Simulation summary

| compound | symmetry | case | theory | a-axis length [angstrom] | lattice constant c [angstrom] | ⟨d⟩ from the doped site to its 4 NNs [angstrom] | relative change in volume per atom [%] |
|---|---|---|---|---|---|---|---|
| Mn2AgSnSe4 | I-42m | In substituting for Sn, 1 in 4 | DFT-PBEsol | 5.856 | 11.82 | 2.603 | -0.434 |